Calculated properties

Calculations on YTeH in No. 187 (uniaxially strained by -1.2% along [0001]) with DFT-r2SCAN yield an energy relative to the unstrained cell of 1.259 meV/atom and a uniaxial stress, positive in tension of -1.647 GPa.
With DFT-PBEsol, we obtain for MgAgSn in F-43m a resistivity at 300 K of 7.3 μΩ cm.
With DFT-PBEsol, we obtain for NaSbSSe in No. 160 (remark: doubtful) a static permittivity of 52.1.
Calculations on LaCr2Si2C in No. 123 (uniaxially strained by -1% along [001]) with DFT-PBEsol (remark: without LO-TO splitting) yield a top optical phonon of 543 cm⁻¹.